Simulation summary

Calculations on a shorted metal-ferroelectric-metal structure of Pca2_1 Hf<sub>0.5</sub>Zr<sub>0.5</sub>O<sub>2</sub>(001) with Ti-terminated TiN(111) as top and bottom electrodes (8 cation planes thick, ordered alloy, rock-salt TiN strained to fit the film, abrupt single-domain model, polarization counted from cubic fluorite, with 1/2 H added for each outermost cation at its top interface, polarized away from the top interface, at the interface that the polarization points toward) with r²SCAN+rVV10 (remark: not checked against measurements; the film became distorted at an interface; the film reconstructed here) yield an interplanar distance from the film's interfacial cation layer to the nearest electrode plane of 2.63 Å, a first-layer buckling of the electrode of 0.22 Å, a Bader charge summed over the near half of the electrode, per interface area of 5.87 e/nm², an average Bader charge per O atom in the film's outermost O layer of -1.41 e and a maximum height of the film's O atoms above its outermost cation plane of 1.53 Å.
With r²SCAN+rVV10, we obtain for a short-circuited Cr(111)/HfO<sub>2</sub>(111)/Cr(111) capacitor with the film in the ferroelectric Pca2_1 phase (6 cation planes thick, bcc Cr strained to fit the film, abrupt single-domain model, polarization counted from cubic fluorite, at the interface that the polarization points away from) (remark: not checked against measurements; the electrode is strained by up to 5.6%) an interplanar distance from the film's interfacial cation layer to the nearest electrode plane of 2.37 Å, a first-layer buckling of the electrode of 0.20 Å, a Bader charge summed over the near half of the electrode, per interface area of 2.80 e/nm², an average Bader charge per O atom in the film's outermost O layer of -1.33 e and a maximum height of the film's O atoms above its outermost cation plane of 1.24 Å.